Calculated properties

According to r2SCAN meta-GGA, Ga2Ni4ZrY (P-6m2) has a heat of formation of -0.6 eV atom⁻¹.

According to r2SCAN+U, Cs3WF7 (P4/mbm) has a m*_DOS (electrons) of 23 m_0, an effective density of states at the conduction band edge at 300 K of 2.7e+21 per cm³, an E(next same-spin CB) − E(lowest CB) of 0.00 eV, an energy separation to the opposite-spin conduction band minimum of 0.95 eV, a hole mass of 42 m_0 and a density of states effective mass of holes of 17 m_0.

At the r2SCAN meta-GGA level, VTi5N6 (C2/m) (remark: metallic, and in good metals electrons carry most of the heat) shows a Pugh's ratio B/G of 1.45, a longitudinal sound velocity v_L of 9.98 km s⁻¹, a sound velocity v_T (shear mode) of 5.98 km s⁻¹, an average speed of sound of 6.62 km s⁻¹, a T_Debye of 933 K and a minimal lattice thermal conductivity (k_min) of 2.7 W m-1 K-1.

According to r2SCAN meta-GGA, FeCr5Nb6 (Immm) has a V/N of 15 Å³ per atom.

At the r2SCAN meta-GGA level, Mg2NH (I41/amd) shows an E_hull of 0.0 meV/atom, an E_coh per atom of 3.37 eV atom⁻¹ and a crystallographic density D_x of 2.47 g/cc.

At the r2SCAN+SOC level, CsRb3Zn2H8 (P-3m1) shows a spin-orbit-induced spin splitting in the valence band of 0.00 meV, a VB spin-splitting coefficient α of 0.00 eV Å, a magnitude of the conduction-band spin splitting of 0.00 meV and a linear spin-splitting coefficient of the conduction band of 0.00 eV Å.

At the r2SCAN meta-GGA level, Ag2Ir3O8 (C2/m) shows a magnetization M of 0.0 μ_B/atom.

According to r2SCAN meta-GGA, AuRhMn2N (P4/mmm) has an imaginary part of the interband dielectric function at 3 eV of 14 and an imaginary part of the interband dielectric function at 5 eV of 8.3.